Simulation summary

PbTi3O7 in P21/m / Meep, on r2SCAN with the gap of HSE06 / efficiency of one zone of a flat lens at a wavelength of 532 nm 53.5 %
Cs2WO4 in Pnma / Meep, on r2SCAN+rVV10 with the gap of HSE06 / efficiency of one zone of a flat lens at a wavelength of 532 nm 15.3 %